Calculated properties

amorphous Ta0.8Nb0.2O1.52N0.65 on monolayer MoS2 by DFT-r2SCAN (remark: a learned potential made the glass; this method failed its lab check) → mass density of the insulator 6.972 g/cm3, ion-clamped dielectric constant of the insulator 5.204
Au(001) on YF3(111) (β-YF3 structure) by r2SCAN+rVV10 → interfacial separation 2.13 Å
Y₂SiO₅ (111̄) [C2/c] on a Mo (110) [Im3̄m] substrate by r2SCAN+rVV10 (remark: this method missed its lab check) → out-of-plane optical permittivity ε_∞,⊥ of the film 3.33
Fm-3m Th(110) on I-42d AgAlS2(101) by r2SCAN+rVV10 with HSE06 band edges (remark: this method failed a lab check: a barrier's change between two metals on one substrate) → n-type Schottky barrier 0.75 eV, p-type Schottky barrier 2.44 eV
LuPd (111) [Pm3̄m] contact to PbClF (001) [P4/nmm] by r2SCAN+rVV10 with HSE06 band edges (remark: this method failed a lab check: a barrier's change between two metals on one substrate) → p-type Schottky barrier 3.62 eV
Ca₂Ge (001) [Pnma]/LaSF (001) [P4/nmm] interface by r2SCAN+rVV10 with HSE06 band edges → VBO (Ca₂Ge relative to LaSF) 2.71 eV, CBO (Ca₂Ge relative to LaSF) 1.05 eV
monolayer h-BN on HfN(100) by r2SCAN+rVV10 → work of separation without relaxation 0.485 J m⁻², interfacial spacing 3.145 Å, contact work function 2.197 eV, vacuum level change (sheet-covered minus bare surface) -0.454 eV
interface between Y₀.₉Er₀.₁O₁.₅ and 4H-SiC by dielectric-dependent PBE0 (remark: a learned potential made the glass; 4f levels left out) → computed forbidden gap width of the dielectric 5.607 eV